Computed values

Within B3LYP-D4/C-PCM with 12 explicit outer waters, aqueous [Fe(C2H3O2)2(H2O)4] (octahedral, quintet, ligand bound by 2 carboxyl O; ligand, in any protonation state: acetate) is found to have a ⟨r(Fe–O_carboxyl)⟩ of 2.128 Å, an average Fe–Ow bond distance of 2.192 Å, a hydrogen-bond number NHB (donor: solute, acceptor: outer waters) of 6 and a nHB accepted from outer-shell waters of 6.
Within B3LYP-D4/C-PCM with 12 explicit outer waters, [Fe(C3H2O4)(OH)(H2O)3]⁻ in aqueous solution (octahedral, quintet, ligand bound by 2 carboxyl O; ligand, in any protonation state: malonate) is found to have a ⟨r(Fe–O_carboxyl)⟩ of 2.118 Å, a mean Fe–O(hydroxido) bond length of 2.041 Å, an average Fe–Ow bond distance of 2.258 Å, a hydrogen-bond number NHB (donor: solute, acceptor: outer waters) of 6 and a nHB accepted from outer-shell waters of 8.